GGA-PBEsol run on CoMoAs2 in P63/mmc (remark: without LO-TO splitting) finished: highest zone-center phonon = 283 cm-1
MACE-MPA-0 (machine-learned potential) run on CoBa4 in Fdd2 (remark: without LO-TO splitting) finished: highest zone-center phonon = 93 cm-1